Calculated properties

crystal  system  functional  remark  ΔE_B(Zn 1s, initial state) with respect to the pristine-film Zn average [eV]  defect-induced initial-state shift in the Zn 1s binding energy of the same atom [eV]
low-density amorphous InGaZnO4 (5.24 g/cm³)  Zn atom (bonded to 4 O; 3.39 Å from the defect) at an O vacancy (charge 0; the missing O was bonded to 1 In, 1 Ga and 1 Zn; nearest metals In at 1.4 Å, Ga at 1.4 Å, Zn at 2.6 Å, Zn at 3.4 Å and Zn at 3.5 Å)  r²SCAN  not checked against measurements; a learned potential made the glass; with the core hole its sign may differ  0.23  0.05